Simulation summary

Compound & Space group & Case & Method & Remark & Surface energy [J/m²] \\
\hline
(110)-oriented tetragonal BiRuSc$_{2}$ surface & P4/mmm, #123 & 9.2 Å film & DFT (LDA) & doubtful: it includes the strain energy of another functional's geometry & 1.41 \\